DFT results

- In2AlGaO6 (R3), +2.25% shear strain between [1-100] and [0001]: LDA (remark: doubtful) hole conductivity effective mass (directional harmonic mean) 1.549 m0
- VMn7C2 (P4/mmm, no. 123): LDA (remark: doubtful) total magnetic moment per atom 0.01 μB per atom